First-principles data

- amorphous InGaZnO4 of low density (5.53 g/cm³), O atom (neighbours Ga at 1.81 Å (which has 5 O), Zn at 1.92 Å (4 O), Zn at 1.93 Å (4 O); 3.36 Å from the defect) at an O vacancy (charge 0; the missing O was bonded to 2 In and 1 Ga; nearest metals Ga at 1.2 Å, In at 1.8 Å, In at 2.6 Å, Ga at 3.3 Å and Zn at 3.6 Å): LAK with a full core hole on r²SCAN geometries (remark: such values missed their lab check; a learned potential made the glass) shift of the onset of the O K-edge absorption (relative to the same atom without the defect) 0.31 eV, shift of the centroid of the O K-edge absorption (relative to the same atom without the defect) 0.16 eV
- a-In–Ga–Zn–O with cation ratio In:Ga:Zn = 5:1:3, O atom (neighbours Zn at 2.02 Å (which has 4 O), In at 2.04 Å (4 O), Zn at 2.13 Å (4 O), In at 2.23 Å (6 O); 2.51 Å from the defect) at an O vacancy (charge +2; the missing O was bonded to 2 In and 2 Zn; nearest metals In at 2.1 Å, Zn at 2.2 Å, In at 2.6 Å, Zn at 2.8 Å and In at 3.4 Å): r²SCAN with a full core hole (remark: such values missed their lab check; a learned potential made the glass) shift of the onset of the O K-edge absorption (relative to the same atom without the defect) -0.89 eV, shift of the centroid of the O K-edge absorption (relative to the same atom without the defect) -0.31 eV
- a-In–Ga–Zn–O with cation ratio In:Ga:Zn = 1:2:1, O atom (neighbours In at 2.12 Å (which has 5 O), In at 2.18 Å (5 O), In at 2.19 Å (5 O), In at 2.23 Å (6 O); 2.71 Å from the defect) at an O vacancy (charge +2; the missing O was bonded to 2 In, 1 Ga and 1 Zn; nearest metals In at 2.3 Å, In at 2.5 Å, Ga at 2.5 Å, Zn at 2.5 Å and In at 3.3 Å): r²SCAN with half a core hole (remark: such values missed their lab check; a learned potential made the glass) shift of the onset of the O K-edge absorption (relative to the same atom without the defect) -0.52 eV, shift of the centroid of the O K-edge absorption (relative to the same atom without the defect) -0.17 eV
- a-In-Ga-O (cation ratio In:Ga = 2:1), O atom (neighbours Ga at 1.84 Å (which has 4 O), In at 2.19 Å (5 O), In at 2.44 Å (5 O), In at 2.44 Å (6 O); 2.33 Å from the defect) at an O vacancy (charge 0; the missing O was bonded to 2 In and 2 Ga; nearest metals Ga at 1.6 Å, In at 2.1 Å, Ga at 2.2 Å, In at 2.4 Å and Ga at 3.4 Å): r²SCAN with half a core hole (remark: such values missed their lab check; a learned potential made the glass; the structure isn't a minimum in HSE06) shift of the onset of the O K-edge absorption (relative to the same atom without the defect) -0.41 eV, shift of the centroid of the O K-edge absorption (relative to the same atom without the defect) -0.30 eV